Computed values

## Sn(NMe2)4 adsorbed on bare β-Si3N4(0001), associative (non-dissociative) adsorption at 0.67 nm⁻²
r2SCAN+rVV10 results
remark: the surface is metastable, as it has a lower form
shortest bond from adsorbate Sn to surface N: 2.14 Å
shortest bond from adsorbate N to surface Si: 1.84 Å
shortest bond from adsorbate H to surface Si: 1.66 Å
largest change in Sn-N bond length on adsorption: 0.302 Å
largest change in C-H bond length on adsorption: 0.144 Å
largest change in C-N bond length on adsorption: -0.084 Å